DFT results

compound & symmetry & method & result \\
\hline
Cd$_3$ZnTe$_2$S$_2$ & Pmm2, no. 25 & TASK & mean electron effective mass 0.17 electron masses \\
VCoGa2 & P4/mmm & r²SCAN & lowest optical phonon at the zone centre (negative if imaginary) 160.2 cm⁻¹ \\